## amorphous InGaZnO₄ with a low mass density of 4.75 g cm⁻³, O atom (bonded to 1 In, 1 Ga and 2 Zn at 1.84 to 2.30 Å), defect-free, quenched sample 3
DFT (r2SCAN) results
remark: such values missed their lab check; a learned potential made the glass; the sign means little, as η is near 1
nuclear quadrupole coupling constant C_Q of ¹⁷O: -1.57 MHz
quadrupolar asymmetry parameter η_Q: 0.99